Calculated properties

| Formula | Symmetry | Method | Remark | Highest zone-center phonon frequency [cm⁻¹] | observed |
|---|---|---|---|---|---|
| BeCdSi2As4 | I-4 | r2SCAN+rVV10 | without LO-TO splitting | 478 | - |
| LaOBr | P4/nmm | r2SCAN+D4 | without LO-TO splitting | 453 | - |
| GeAsSe | Pnna | r2SCAN+rVV10 | without LO-TO splitting | 323 | - |
| KIn(CO3)2 | Pbcn | r2SCAN | without LO-TO splitting | 1572 | - |
| Na2Sn2O3 | C2 | r2SCAN | without LO-TO splitting | 635 | - |
| kalsilite KAlSiO4 | P31c | r2SCAN+rVV10 | without LO-TO splitting | 1126 | - |
| K3TcO2(CN)4 | P-1 | r2SCAN+rVV10 | without LO-TO splitting | 2193 | - |
| LiZn4P3 | R-3m | r2SCAN | without LO-TO splitting | 345 | - |
| CsBe2(BO3)F2 | R32 | r2SCAN+rVV10 | without LO-TO splitting | 1299 | - |
| LaI2Br | Cmcm | r2SCAN+rVV10 | without LO-TO splitting | 163 | - |
| YTaO4 | Cmc2_1 | r2SCAN | without LO-TO splitting | 889 | YTaO4 (M fergusonite (monoclinic)): highest zone-centre phonon = 825 cm⁻¹ (Raman-active modes only, Raman spectroscopy) |
| Cs3BiBr6 | P2_1/c | r2SCAN+rVV10 | without LO-TO splitting | 159 | - |